Compound; Symmetry; System; Method; Migration barrier for Mg by vacancies [eV]
inverse spinel Mg2SnO4; Imma; ion: Mg, by: vacancy, directions: 1; r²SCAN (on a learned potential's structures, which DFT didn't relax again where its forces were small, with any size correction from that potential's own relaxations); 0.56
spinel magnesium gallate; Fd-3m; ion: Mg, by: vacancy, directions: 1; r²SCAN (on a learned potential's structures, which DFT didn't relax again where its forces were small, with any size correction from that potential's own relaxations); 0.48